DFT results

CuPt-type PdAg (01-12) surface
functional: DFT (r2SCAN)
work function: 4.81 eV

Li3RhAl4 [I4/mmm], (102) surface
functional: DFT (r2SCAN)
work function: 3.50 eV

TmCoGa3 (001) surface [Pnma]
functional: DFT (r2SCAN)
work function: 3.20 eV

Sc4Pd7Ge6 (211) surface [Im-3m]
functional: DFT (r2SCAN)
work function: 4.03 eV

Co5SiB2 (102) surface [I4/mcm]
functional: DFT (r2SCAN)
work function: 4.86 eV

La2NiGa (001) surface [P21/m], nonmagnetic calculation
functional: r2SCAN+rVV10
work function: 2.39 eV

D022 TaPd3 (114) surface
functional: DFT (r2SCAN)
work function: 4.52 eV

tetragonal Heusler Rh2MnSb (112) surface
functional: DFT (r2SCAN)
work function: 4.44 eV

ScMn2B2 (103) surface [I4/mmm]
functional: DFT (r2SCAN)
work function: 3.54 eV

Lu2BeSi (100) surface [P21/m]
functional: DFT (r2SCAN)
work function: 3.01 eV

MnAlB (10-1) surface [C2/m]
functional: DFT (r2SCAN)
work function: 4.82 eV

Zr5Al3N (21-30) surface [P63/mcm]
functional: DFT (r2SCAN)
work function: 4.46 eV